First-principles data

Compound; Symmetry; Case; Method; Energy in LDA above the mixture of its competing phases [meV per atom]
Ge2La3Si2; C2/m, #12; compare: mixture; LDA against the same mixture relaxed again; -6
TiCoPt; Cmcm; compare: mixture; LDA against the same mixture relaxed again; -60
Th2TcAl3 intermetallic; P6_3/mmc, #194; compare: mixture; LDA against the same mixture relaxed again; -33
YHf2N3; P-3m1; compare: mixture; LDA against the same mixture relaxed again; 7